crystal; system; method; remark; highest filled level relative to the vacuum (on the atom's side) [eV]; lowest empty level relative to the vacuum (on the atom's side) [eV]
single yttrium adatom on suspended monolayer MoSe2 (1H polytype) without defects; adatom at its adsorption site, supercell with 81 sheet atoms; r2SCAN+rVV10; -; -3.85; -3.63
one Cu atom on free-standing single-layer h-BN with an SW (55-77) defect; adatom arriving from the upper side, at its relaxed position, 72-atom periodic layer; r2SCAN+rVV10; the atom heals the defect; -4.23; -3.03